Relaxed structures from a DFT study of Sn on Si's site near the interface of SiO2 on Si0.75Ge0.25(001) strained to Si

They can include metastable forms and reference structures, such as a clean host or a free molecule. Learned potentials proposed many of the starting structures, and made any amorphous part.

A periodic cell (Ge20H6O69Si112Sn, charge -2), relaxed in r2SCAN:
208
Lattice="10.8886 0 0 0 10.8886 0 0.5327 0.1803 30.2467" pbc="T T T"
O 2.835 8.223 0.13
O 8.352 2.731 0.238
Si 1.681 7.134 0.609
Si 3.955 9.336 0.646
Si 1.309 1.321 0.736
Si 4.417 4.131 0.661
Si 7.279 1.591 0.779
Si 7.48 7.404 0.791
Si 9.163 9.117 0.77
Si 9.454 3.799 0.865
Si 2.831 5.44 1.853
Si 2.851 0.061 1.975
Si 8.344 5.542 1.987
Si 0.115 8.226 1.981
Si 5.597 8.231 1.954
Si 5.708 2.792 2.064
Si 8.316 10.868 2.103
Si 0.068 2.637 2.193
Si 4.235 1.431 3.327
Si 1.53 4.094 3.325
Si 4.22 6.808 3.264
Si 1.498 9.575 3.349
Si 7.026 4.172 3.41
Si 9.722 6.831 3.388
Si 6.879 9.571 3.416
Si 9.629 1.305 3.53
Si 2.893 8.197 4.646
Si 2.901 2.785 4.701
Ge 5.547 5.467 4.744
Si 8.322 8.21 4.699
Ge 5.523 0.038 4.788
Si 8.329 2.781 4.779
Ge 0.154 5.423 4.765
Ge 0.144 10.841 4.841
Ge 1.56 6.86 6.128
Ge 6.974 6.866 6.148
Si 4.171 9.515 6.142
Ge 1.549 1.422 6.153
Ge 6.951 1.433 6.178
Si 4.207 4.096 6.158
Si 9.677 4.07 6.187
Si 9.628 9.492 6.186
Si 5.555 2.774 7.544
Si 8.318 5.434 7.518
Si 2.888 5.461 7.529
Si 5.555 8.211 7.521
Si 11.01 8.167 7.521
Si 2.864 10.88 7.526
Si 8.312 10.894 7.532
Si 0.137 2.739 7.552
Si 4.199 1.395 8.865
Si 9.649 1.384 8.904
Si 1.526 4.093 8.871
Si 6.966 4.089 8.892
Si 4.219 6.847 8.898
Si 9.657 6.809 8.87
Si 1.5 9.518 8.87
Si 6.941 9.545 8.88
Si 2.893 2.774 10.232
Si 8.304 8.169 10.199
Si 8.31 2.751 10.273
Ge 5.579 5.443 10.277
Ge 11.001 5.407 10.254
Si 2.863 8.206 10.253
Ge 10.998 10.85 10.271
Ge 5.543 10.913 10.251
Ge 1.535 1.414 11.62
Si 9.61 9.453 11.633
Ge 6.913 1.419 11.703
Si 4.218 4.08 11.685
Si 9.646 4.073 11.694
Ge 1.526 6.794 11.66
Ge 6.989 6.842 11.693
Si 4.183 9.567 11.659
Si 11.016 2.716 13.012
Si 10.943 8.094 12.995
Si 5.547 8.228 12.995
Si 8.249 10.796 12.966
Si 2.89 10.96 13.037
Si 5.537 2.802 13.138
Si 2.905 5.424 13.064
Si 8.338 5.431 13.099
Si 9.608 1.279 14.234
Si 1.435 9.526 14.174
Si 1.558 4.016 14.378
Si 4.246 6.884 14.382
Si 6.917 9.492 14.409
Si 4.203 1.426 14.516
Si 6.957 4.146 14.507
Si 9.651 6.798 14.513
Si 10.894 10.721 15.538
Si 2.897 8.404 15.557
Si 8.342 2.619 15.664
Ge 11.008 5.263 15.8
Si 8.276 8.19 15.836
Ge 5.656 10.95 15.828
Si 3.002 2.931 15.906
Ge 5.722 5.73 15.884
O 1.087 0.79 16.333
O 1.905 7.739 16.719
Si 10.027 3.482 16.985
Si 4.075 9.717 17.04
Si 7.322 1.133 17.124
Si 4.165 4.532 17.086
Si 9.466 9.72 17.097
Si 1.613 6.275 17.313
Si 0.809 1.926 17.447
O 2.294 2.596 17.419
Ge 6.947 7.131 17.535
O 8.408 10.895 17.621
O 2.972 5.505 17.74
H 3.144 10.621 17.774
O 4.926 3.837 18.347
H 9.583 3.855 18.339
O 10.098 9.019 18.422
O 6.764 1.916 18.453
Si 5.351 8.558 18.587
O 0.391 1.175 18.823
Si 6.235 3.294 19.109
Sn 11.004 7.383 19.131
O 7.422 4.382 19.17
O 9.543 6.054 19.248
Si 7.96 5.905 19.403
O 5.926 9.838 19.476
O 4.696 7.551 19.736
Si 10.929 1.222 20.39
O 5.768 3.016 20.619
O 9.329 1.145 20.71
O 0.612 2.625 20.938
O 7.675 6.279 20.981
O 11.218 8.091 20.956
Si 5.64 10.374 20.978
O 4.601 0.719 21.089
O 0.723 10.806 21.085
O 3.197 2.919 21.312
Si 4.549 7.645 21.351
Si 4.656 2.281 21.513
O 1.572 4.99 21.622
O 7.039 10.876 21.587
O 3.018 7.276 21.711
Si 10.979 9.459 21.75
Si 1.726 3.365 21.829
O 4.972 9.145 21.808
Si 8.598 0.242 21.851
O 9.376 9.716 21.929
O 5.457 6.603 22.178
Si 6.96 6.066 22.411
Si 2.294 6.104 22.556
O 6.949 4.505 22.871
O 5.169 2.487 23.039
O 0.765 9.295 23.22
O 8.72 1.007 23.267
O 1.429 2.906 23.347
O 3.423 5.264 23.359
O 7.612 6.927 23.626
O 1.319 6.739 23.663
Si 6.167 3.473 23.854
H 1.896 3.315 24.084
Si 0.609 8.066 24.253
O 9.951 7.707 24.426
Si 8.095 1.218 24.734
O 7.176 2.552 24.714
O 5.303 4.362 24.896
Si 3.895 5.142 24.89
Si 8.53 7.194 24.933
O 7.215 10.793 25.145
O 2.721 4.245 25.562
O 4.051 6.601 25.553
O 9.334 1.461 25.742
O 1.23 8.473 25.674
O 8.703 5.8 25.754
O 7.939 8.352 25.912
O 5.435 8.857 25.961
H 2.737 10.494 25.951
Si 6.89 9.566 26.166
O 0.764 2.712 26.417
Si 4.549 7.68 26.661
Si 2.1 9.394 26.685
Si 10.158 2.249 26.886
Si 2.04 3.591 26.878
O 9.351 3.619 27.224
Si 8.978 5.201 27.238
O 3.254 8.41 27.3
O 3.145 2.642 27.568
O 5.314 4.175 27.655
O 6.944 10.21 27.654
O 5.419 6.85 27.753
O 1.133 10.015 27.817
O 1.649 4.803 27.854
O 10.208 6.044 27.9
O 5.391 1.469 27.973
O 10.342 1.199 28.104
O 7.62 5.387 28.082
Si 4.592 2.844 28.264
Si 6.035 5.468 28.35
Si 6.177 0.261 28.739
Si 0.59 5.57 28.808
Si 11.034 10.801 28.835
O 9.939 9.766 29.424
O 1.39 6.782 29.51
O 5.125 10.219 29.54
H 7.721 7.343 29.603
O 7.247 0.975 29.702
O 4.438 3.146 29.843
O 10.908 4.503 29.86
O 5.766 5.393 29.945
H 2.353 2.441 29.98
O 0.962 0.404 30.126

A periodic cell (Ge20H6O69Si112Sn), relaxed in r2SCAN:
208
Lattice="10.8886 0 0 0 10.8886 0 0.5327 0.1803 30.2467" pbc="T T T"
O 2.821 8.183 0.148
O 8.336 2.692 0.248
Si 4.4 4.11 0.619
Si 1.661 7.09 0.588
Si 3.943 9.306 0.618
Si 1.269 1.277 0.704
Si 7.253 1.549 0.75
Si 9.139 9.083 0.742
Si 9.441 3.768 0.842
Si 7.453 7.359 0.755
Si 2.818 5.406 1.84
Si 2.825 0.028 1.949
Si 5.585 8.191 1.935
Si 5.682 2.757 2.032
Si 8.32 5.51 1.968
Si 0.098 8.188 1.958
Si 8.295 10.834 2.086
Si 0.058 2.609 2.181
Si 4.218 1.388 3.307
Si 1.512 4.065 3.319
Si 4.213 6.761 3.251
Si 1.48 9.538 3.328
Si 7.001 4.129 3.387
Si 9.707 6.789 3.37
Si 6.86 9.535 3.402
Si 9.625 1.261 3.507
Si 2.881 8.158 4.641
Si 2.887 2.744 4.701
Ge 5.543 5.429 4.733
Si 8.306 8.171 4.704
Si 8.321 2.737 4.768
Ge 0.149 5.399 4.758
Ge 0.139 10.805 4.827
Ge 5.514 10.897 4.776
Ge 1.534 1.377 6.142
Si 4.205 4.059 6.146
Ge 1.552 6.821 6.12
Ge 6.957 6.817 6.137
Si 4.167 9.482 6.13
Ge 6.943 1.389 6.164
Si 9.673 4.039 6.171
Si 9.631 9.459 6.176
Si 0.141 2.708 7.55
Si 5.563 2.738 7.539
Si 2.886 5.43 7.527
Si 8.315 5.407 7.516
Si 0.133 8.136 7.522
Si 5.558 8.173 7.517
Si 2.858 10.852 7.523
Si 8.317 10.868 7.527
Si 4.205 1.357 8.859
Si 9.654 1.352 8.91
Si 1.533 4.054 8.881
Si 6.962 4.058 8.898
Si 4.22 6.807 8.904
Si 9.674 6.766 8.87
Si 1.493 9.494 8.882
Si 6.952 9.507 8.869
Si 8.319 8.132 10.21
Ge 5.575 10.889 10.232
Si 2.901 2.722 10.254
Si 8.316 2.724 10.294
Ge 5.586 5.413 10.29
Ge 11.023 5.383 10.265
Si 2.864 8.175 10.269
Ge 11.009 10.84 10.29
Si 9.611 9.447 11.641
Si 4.23 9.539 11.629
Ge 1.547 1.363 11.662
Ge 6.912 1.383 11.705
Si 4.232 4.039 11.694
Si 9.676 4.045 11.702
Ge 1.521 6.77 11.678
Ge 7.012 6.791 11.691
Si 10.952 8.098 13.02
Si 5.585 8.193 12.975
Si 8.239 10.784 12.995
Si 2.954 10.91 13.043
Si 11.044 2.696 13.051
Si 2.912 5.394 13.066
Si 8.366 5.404 13.118
Si 5.565 2.758 13.162
Si 1.561 9.429 14.193
Si 9.609 1.258 14.263
Si 4.305 6.831 14.34
Si 1.543 4.039 14.423
Si 6.875 9.492 14.432
Si 7.017 4.076 14.526
Si 9.667 6.783 14.535
Si 4.202 1.406 14.554
Si 11.14 10.832 15.43
Si 2.841 8.116 15.626
Si 8.389 2.577 15.77
Ge 5.759 5.66 15.836
Si 8.173 8.109 15.835
Si 3.006 2.938 15.944
Ge 11.092 5.387 15.864
Ge 5.558 10.864 15.899
O 1.16 1.071 16.163
O 10.632 9.988 16.743
Si 10.073 3.592 17.039
Si 4.17 4.567 17.075
Si 1.825 6.614 17.108
Si 3.927 9.558 17.072
Si 7.238 1.086 17.196
Si 9.19 9.54 17.299
Si 0.842 2.018 17.463
O 2.346 2.649 17.492
Ge 6.855 7.073 17.548
O 3.034 5.623 17.617
H 2.973 10.496 17.726
O 8.286 10.811 17.763
O 4.935 3.925 18.36
H 9.614 3.921 18.395
O 1.208 7.393 18.367
O 6.668 1.908 18.479
Si 5.28 8.527 18.629
O 0.389 1.154 18.765
Si 6.206 3.318 19.133
Sn 10.358 7.949 19.098
O 7.46 4.338 19.157
O 9.521 6.146 19.221
Si 7.946 5.872 19.408
O 5.861 9.848 19.442
O 4.727 7.518 19.802
Si 10.929 1.311 20.346
O 5.74 3.067 20.642
O 9.326 1.232 20.664
O 0.612 2.742 20.792
O 11.12 8.28 20.879
O 7.634 6.241 20.973
Si 5.622 10.414 20.95
O 4.58 0.755 21.066
O 0.72 10.939 21.116
O 3.172 2.951 21.315
Si 4.555 7.678 21.412
Si 4.624 2.311 21.524
O 7.042 10.942 21.478
O 1.576 5.064 21.562
Si 8.57 0.368 21.827
Si 1.693 3.445 21.761
O 3.016 7.365 21.771
O 5.006 9.185 21.816
Si 10.973 9.594 21.786
O 9.374 9.864 21.984
O 5.456 6.635 22.245
Si 6.949 6.056 22.431
Si 2.267 6.156 22.534
O 6.928 4.5 22.901
O 5.139 2.494 23.051
O 8.608 1.161 23.227
O 0.788 9.345 23.219
O 1.304 2.966 23.253
O 3.373 5.291 23.346
O 1.259 6.766 23.628
O 7.66 6.923 23.601
Si 6.12 3.485 23.883
H 1.775 3.326 24.013
Si 0.608 8.107 24.244
O 9.944 7.797 24.448
Si 8.028 1.248 24.728
O 7.089 2.567 24.794
O 5.249 4.396 24.897
Si 3.832 5.156 24.875
Si 8.542 7.21 24.925
O 7.191 10.781 25.097
O 2.667 4.23 25.529
O 3.968 6.605 25.567
O 9.285 1.451 25.726
O 8.735 5.812 25.738
O 1.261 8.494 25.657
O 7.901 8.338 25.905
O 5.401 8.846 25.93
H 2.73 10.539 25.993
Si 6.856 9.557 26.122
O 0.731 2.672 26.393
Si 4.514 7.681 26.65
Si 2.099 9.413 26.69
Si 2.003 3.563 26.839
Si 10.121 2.231 26.863
O 9.336 3.611 27.218
Si 8.96 5.193 27.217
O 3.248 8.436 27.324
O 3.111 2.623 27.541
O 5.282 4.158 27.641
O 6.912 10.204 27.614
O 5.387 6.842 27.739
O 1.611 4.768 27.83
O 1.107 9.999 27.827
O 10.17 6.03 27.928
O 5.356 1.454 27.972
O 7.589 5.376 28.046
O 10.297 1.18 28.092
Si 4.553 2.829 28.235
Si 6.007 5.456 28.313
Si 6.151 0.238 28.704
Si 0.568 5.536 28.788
Si 10.985 10.781 28.813
O 9.892 9.733 29.405
O 1.378 6.741 29.5
O 5.114 10.188 29.525
H 7.707 7.305 29.567
O 7.227 0.935 29.682
O 4.391 3.131 29.822
H 2.328 2.375 29.938
O 10.91 4.468 29.862
O 5.749 5.374 29.921
O 0.877 0.371 30.142

A periodic cell (Ge20H6O69Si112Sn), relaxed in HSE06:
208
Lattice="10.8886 0 0 0 10.8886 0 0.5327 0.1803 30.2467" pbc="T T T"
O 2.828 8.173 0.177
O 8.331 2.692 0.279
Si 4.406 4.115 0.629
Si 1.669 7.08 0.61
Si 3.947 9.298 0.642
Si 1.275 1.261 0.716
Si 7.251 1.545 0.768
Si 7.465 7.356 0.786
Si 9.15 9.085 0.763
Si 9.44 3.762 0.866
Si 2.83 5.405 1.86
Si 2.821 0.012 1.969
Si 5.678 2.752 2.043
Si 8.323 5.504 1.994
Si 0.103 8.18 1.973
Si 5.592 8.185 1.954
Si 8.297 10.831 2.101
Si 0.063 2.597 2.189
Si 4.215 1.382 3.316
Si 1.519 4.055 3.325
Si 4.219 6.759 3.267
Si 1.482 9.526 3.345
Si 6.999 4.121 3.399
Si 9.711 6.785 3.384
Si 6.865 9.53 3.413
Si 9.626 1.257 3.518
Si 2.89 2.739 4.709
Ge 5.545 5.423 4.745
Si 2.886 8.152 4.654
Si 8.31 8.167 4.712
Si 8.323 2.733 4.774
Ge 0.155 5.391 4.763
Ge 0.14 10.798 4.836
Ge 5.515 10.893 4.782
Ge 1.535 1.373 6.148
Ge 1.556 6.813 6.128
Ge 6.96 6.813 6.144
Si 4.169 9.477 6.137
Ge 6.945 1.385 6.169
Si 9.675 4.034 6.175
Si 4.205 4.053 6.154
Si 9.631 9.453 6.184
Si 5.565 2.734 7.541
Si 2.889 5.424 7.533
Si 8.32 5.401 7.518
Si 0.134 8.13 7.524
Si 5.559 8.17 7.521
Si 2.861 10.847 7.526
Si 8.319 10.863 7.531
Si 0.141 2.704 7.553
Si 9.653 1.349 8.909
Si 4.206 1.354 8.857
Si 1.535 4.049 8.881
Si 6.965 4.053 8.895
Si 4.221 6.804 8.904
Si 9.675 6.762 8.868
Si 1.495 9.488 8.88
Si 6.955 9.502 8.869
Si 2.904 2.718 10.248
Si 8.322 8.128 10.204
Ge 5.577 10.887 10.229
Si 8.316 2.72 10.29
Ge 5.589 5.41 10.284
Ge 11.026 5.381 10.262
Si 2.864 8.172 10.266
Ge 11.011 10.835 10.283
Si 9.612 9.444 11.632
Si 4.228 9.536 11.622
Ge 1.55 1.358 11.653
Ge 6.913 1.381 11.704
Si 4.234 4.034 11.685
Si 9.675 4.041 11.693
Ge 1.523 6.769 11.678
Ge 7.013 6.788 11.684
Si 11.043 2.691 13.035
Si 10.953 8.103 13.013
Si 5.584 8.192 12.962
Si 8.242 10.776 12.986
Si 2.955 10.906 13.036
Si 2.918 5.388 13.056
Si 8.366 5.4 13.106
Si 5.561 2.757 13.156
Si 9.613 1.254 14.246
Si 1.564 9.43 14.19
Si 4.309 6.829 14.325
Si 1.543 4.03 14.401
Si 6.874 9.486 14.418
Si 4.199 1.402 14.544
Si 7.017 4.074 14.511
Si 9.662 6.785 14.515
Si 11.141 10.837 15.423
Si 2.849 8.111 15.611
Si 8.39 2.571 15.743
Ge 11.093 5.387 15.826
Ge 5.763 5.662 15.823
Si 8.168 8.105 15.82
Si 2.994 2.931 15.928
Ge 5.559 10.859 15.883
O 1.151 1.079 16.161
O 10.623 9.992 16.726
Si 10.066 3.603 17.003
Si 4.166 4.561 17.049
Si 1.825 6.604 17.078
Si 3.934 9.551 17.061
Si 7.243 1.083 17.175
Si 9.188 9.535 17.281
Si 0.831 2.035 17.45
O 2.336 2.657 17.474
Ge 6.855 7.071 17.545
O 3.03 5.615 17.588
H 2.978 10.49 17.707
O 8.281 10.803 17.743
O 4.939 3.92 18.327
H 9.593 3.955 18.347
O 1.19 7.38 18.325
O 6.676 1.918 18.448
Si 5.28 8.53 18.63
O 0.367 1.196 18.761
Si 6.202 3.317 19.111
Sn 10.353 7.938 19.061
O 7.452 4.339 19.154
O 9.511 6.151 19.227
Si 7.941 5.868 19.412
O 5.853 9.852 19.439
O 4.736 7.526 19.808
Si 10.915 1.341 20.342
O 5.721 3.061 20.612
O 9.317 1.265 20.676
O 0.603 2.765 20.795
O 11.12 8.318 20.82
Si 5.616 10.422 20.943
O 7.632 6.23 20.976
O 4.567 0.756 21.054
O 0.707 10.965 21.097
O 3.162 2.953 21.313
Si 4.565 7.689 21.415
Si 4.614 2.311 21.506
O 7.032 10.96 21.464
O 1.585 5.073 21.57
Si 10.96 9.612 21.744
Si 8.561 0.375 21.816
Si 1.69 3.455 21.763
O 3.029 7.368 21.771
O 5.006 9.199 21.814
O 9.36 9.867 21.929
O 5.474 6.664 22.257
Si 6.957 6.061 22.439
Si 2.27 6.17 22.537
O 6.907 4.51 22.91
O 5.137 2.493 23.027
O 8.606 1.124 23.237
O 0.76 9.359 23.18
O 1.303 2.973 23.252
O 3.366 5.314 23.365
O 1.247 6.794 23.606
O 7.693 6.912 23.602
Si 6.105 3.478 23.873
H 1.761 3.337 24.014
Si 0.608 8.137 24.223
O 9.955 7.824 24.478
Si 8.021 1.242 24.731
O 7.081 2.558 24.77
O 5.222 4.362 24.897
Si 3.824 5.151 24.888
Si 8.555 7.22 24.934
O 7.183 10.786 25.125
O 2.647 4.24 25.54
O 3.986 6.589 25.588
O 1.298 8.546 25.608
O 9.276 1.467 25.725
O 8.757 5.83 25.755
O 7.892 8.344 25.902
O 5.398 8.841 25.956
H 2.764 10.57 26.048
Si 6.849 9.558 26.14
O 0.732 2.665 26.409
Si 4.513 7.673 26.668
Si 2.108 9.426 26.691
Si 10.117 2.231 26.866
Si 1.999 3.562 26.85
O 9.342 3.616 27.221
Si 8.97 5.198 27.228
O 3.237 8.424 27.322
O 3.12 2.634 27.544
O 6.898 10.203 27.633
O 5.302 4.151 27.657
O 5.38 6.835 27.761
O 1.087 9.982 27.815
O 1.601 4.753 27.851
O 5.348 1.452 28.005
O 7.594 5.386 28.046
O 10.176 6.024 27.953
O 10.288 1.165 28.082
Si 4.556 2.835 28.249
Si 6.015 5.454 28.326
Si 6.147 0.237 28.728
Si 0.569 5.525 28.813
Si 10.984 10.775 28.81
O 9.901 9.733 29.429
O 1.39 6.718 29.529
H 7.725 7.293 29.6
O 5.12 10.188 29.558
O 7.224 0.933 29.703
O 4.38 3.152 29.83
O 10.904 4.468 29.888
O 5.766 5.369 29.933
H 2.368 2.363 29.976
O 0.893 0.377 30.121

A periodic cell (Ge20H6O69Si112Sn, charge -1, net moment 1 μB), relaxed in HSE06:
208
Lattice="10.8886 0 0 0 10.8886 0 0.5327 0.1803 30.2467" pbc="T T T"
O 2.833 8.175 0.178
O 8.336 2.69 0.277
Si 4.43 4.1 0.631
Si 1.68 7.073 0.607
Si 3.952 9.301 0.64
Si 1.278 1.275 0.736
Si 7.261 1.539 0.772
Si 7.464 7.358 0.778
Si 9.153 9.085 0.754
Si 9.444 3.765 0.858
Si 2.842 5.399 1.852
Si 8.318 5.502 1.985
Si 0.102 8.17 1.964
Si 5.592 8.185 1.952
Si 2.818 10.897 1.972
Si 5.682 2.736 2.051
Si 8.301 10.825 2.103
Si 0.06 2.609 2.198
Si 4.208 1.376 3.321
Si 1.519 4.063 3.326
Si 4.215 6.758 3.266
Si 1.47 9.52 3.343
Si 6.995 4.12 3.398
Si 9.702 6.783 3.379
Si 6.859 9.53 3.412
Si 9.622 1.259 3.519
Si 2.877 2.733 4.708
Ge 5.533 5.417 4.745
Si 2.87 8.145 4.652
Si 8.297 8.161 4.708
Si 8.309 2.728 4.775
Ge 0.143 5.389 4.763
Ge 0.124 10.79 4.838
Ge 5.502 10.885 4.785
Ge 1.518 1.368 6.147
Ge 1.535 6.811 6.131
Ge 6.943 6.812 6.143
Si 4.149 9.471 6.137
Ge 6.924 1.383 6.17
Si 4.185 4.048 6.154
Si 9.658 4.03 6.173
Si 9.604 9.45 6.187
Si 5.537 2.726 7.543
Si 2.861 5.412 7.534
Si 8.296 5.395 7.515
Si 10.994 8.125 7.525
Si 5.533 8.162 7.521
Si 2.837 10.84 7.527
Si 8.281 10.853 7.537
Si 11.004 2.692 7.551
Si 4.175 1.347 8.864
Si 9.622 1.335 8.906
Si 1.501 4.037 8.882
Si 6.935 4.049 8.889
Si 4.192 6.795 8.9
Si 9.641 6.759 8.868
Si 1.464 9.484 8.88
Si 6.904 9.502 8.883
Si 8.281 8.126 10.202
Si 2.861 2.7 10.254
Si 8.279 2.707 10.277
Ge 5.555 5.401 10.282
Ge 10.988 5.37 10.259
Si 2.829 8.16 10.258
Ge 10.97 10.819 10.288
Ge 5.513 10.873 10.263
Si 9.573 9.423 11.641
Ge 1.501 1.341 11.664
Ge 6.884 1.374 11.7
Si 4.191 4.026 11.678
Si 9.628 4.03 11.681
Ge 1.489 6.761 11.667
Ge 6.964 6.795 11.679
Si 4.143 9.521 11.661
Si 10.995 2.687 13.029
Si 2.879 5.387 13.049
Si 10.902 8.053 13.014
Si 5.537 8.192 12.972
Si 8.211 10.773 12.988
Si 5.514 2.742 13.139
Si 8.321 5.398 13.079
Si 2.817 10.848 13.095
Si 9.59 1.249 14.251
Si 4.245 6.838 14.334
Si 1.379 9.4 14.304
Si 1.484 4.042 14.384
Si 6.859 9.466 14.416
Si 4.144 1.355 14.495
Si 6.954 4.105 14.471
Si 9.614 6.746 14.519
Si 2.771 8.093 15.647
Si 10.844 10.692 15.605
Si 8.322 2.606 15.672
Si 2.972 2.915 15.837
Ge 5.75 5.707 15.811
Si 8.231 8.164 15.817
Ge 11.045 5.362 15.872
Ge 5.511 10.847 15.851
O 1.031 0.741 16.408
Si 10.037 3.508 16.973
Si 4.17 4.515 16.972
Si 7.196 1.12 17.093
Si 1.813 6.548 17.133
Si 3.898 9.545 17.06
Si 9.357 9.717 17.117
O 2.305 2.581 17.343
Si 0.816 1.941 17.469
O 3.021 5.522 17.537
Ge 6.887 7.128 17.5
O 8.287 10.898 17.553
H 2.973 10.485 17.739
O 4.885 3.825 18.254
H 9.557 3.783 18.334
O 6.653 1.889 18.425
O 1.314 7.26 18.454
O 9.933 9.09 18.459
Si 5.314 8.571 18.591
O 0.47 1.296 18.911
O 9.517 6.032 18.907
Si 6.173 3.299 19.048
O 7.393 4.343 19.033
Si 7.981 5.84 19.275
O 5.864 9.921 19.374
Sn 10.661 7.633 19.627
O 4.818 7.577 19.805
Si 10.991 1.599 20.451
O 5.714 3.117 20.573
O 9.394 1.463 20.739
O 0.608 3.093 20.761
O 0.926 8.85 20.801
O 7.791 6.162 20.89
Si 5.741 10.479 20.89
O 4.668 0.788 21.085
O 3.177 2.981 21.35
O 7.187 10.993 21.344
O 0.847 0.542 21.43
Si 4.743 7.753 21.412
Si 4.646 2.354 21.498
O 1.774 5.275 21.519
Si 1.752 3.654 21.741
Si 8.696 0.413 21.764
O 5.245 9.239 21.81
Si 11.25 9.922 21.812
O 9.602 9.964 21.803
O 3.231 7.517 21.884
O 5.638 6.668 22.196
Si 7.116 6.049 22.354
Si 2.409 6.329 22.566
O 7.025 4.515 22.888
O 5.184 2.562 23.014
O 8.656 1.048 23.248
O 1.282 3.257 23.234
O 0.818 9.587 23.341
O 3.43 5.403 23.415
O 7.864 6.909 23.514
O 1.329 6.963 23.568
Si 6.187 3.515 23.848
H 1.821 3.497 23.991
Si 0.679 8.271 24.253
O 10.036 7.9 24.514
Si 8.059 1.231 24.717
O 7.143 2.565 24.739
O 5.322 4.414 24.884
Si 3.905 5.17 24.918
Si 8.637 7.246 24.89
O 7.188 10.805 25.147
O 2.741 4.224 25.55
O 9.31 1.456 25.723
O 8.817 5.858 25.729
O 4.025 6.583 25.67
O 1.365 8.568 25.674
O 7.905 8.343 25.846
O 5.421 8.843 25.985
Si 6.877 9.557 26.137
H 2.838 10.593 26.126
O 0.779 2.657 26.382
Si 4.555 7.681 26.726
Si 10.16 2.233 26.842
Si 2.044 3.55 26.837
Si 2.171 9.447 26.754
O 9.395 3.628 27.183
Si 9.012 5.208 27.195
O 3.29 8.439 27.393
O 3.148 2.618 27.552
O 6.934 10.182 27.643
O 5.324 4.153 27.658
O 1.622 4.735 27.839
O 5.433 6.846 27.813
O 10.208 6.03 27.941
O 1.144 10.006 27.874
O 5.386 1.448 27.997
O 7.632 5.372 28.014
O 10.328 1.183 28.075
Si 4.588 2.827 28.247
Si 6.06 5.444 28.333
Si 6.173 0.225 28.725
Si 0.593 5.513 28.801
Si 11 10.794 28.827
O 9.907 9.747 29.422
O 1.417 6.703 29.519
H 7.722 7.296 29.591
O 5.131 10.19 29.555
O 7.243 0.924 29.705
O 4.406 3.14 29.827
O 10.912 4.464 29.877
O 5.825 5.333 29.941
H 2.377 2.364 29.984
O 0.866 0.403 30.16
